Computed values

HfSiC2 (P3m1) by MACE-MPA-0 (machine-learned potential) (remark: doubtful: it relaxed to a cell whose proportions differ from the given one's by over 8%; without LO-TO splitting) → ω_max(Γ) 638 cm⁻¹
Zn2SSe (P3m1), +1.6% biaxial strain in the (0001) plane by DFT (PBEsol) → lattice strain Δd/d0 of the (0001) planes -0.980 %
CaCSe3 (#167) by MACE-MPA-0 (machine-learned potential) (remark: doubtful: it relaxed to a cell whose proportions differ from the given one's by over 8%) → polycrystalline shear modulus in the Voigt-Reuss-Hill approximation 5.49 GPa, Hill-averaged Young's modulus 15.40 GPa, elastic tensor component C11 31.01 GPa, elastic tensor component C12 22.81 GPa, elastic tensor component C13 23.45 GPa, elastic tensor component C33 37.62 GPa
WRu2Al (#225) by DFT-LDA → volume per atom 13.7 Å³ per atom
ScInAlN3 (#156), +3% uniaxial strain along [0001] by DFT-LDA → volume per atom 10.7 Å³ per atom
LiBGeO4 (I-4) by HSE06@PBE → calculated electronic band gap 6.68 eV
B1 BaS, -1.5% biaxial strain in the (111) plane by DFT (PBE) → orientationally averaged effective hole mass (harmonic average) 0.536 mₑ, strain energy 3.574 meV/atom, average of the two in-plane principal stresses (tension taken as positive) -1.138 GPa
cubic Ca3PCl3 by DFT (PBEsol) → B0 44 GPa